Calculations on MgRuF6 (magnesium ruthenium fluoride) [P-31c] with r²SCAN yield a magnetization M of 0.00 μB/atom.
With r2SCAN+rVV10, we obtain for AlTeS3 [P21/c] an elastic constant C11 of 35.0 GPa, an elastic constant C12 of 11.4 GPa, an elastic constant C13 of 16.5 GPa, an elastic constant C22 of 48.7 GPa, an elastic constant C23 of 4.1 GPa and an elastic constant C33 of 55.1 GPa.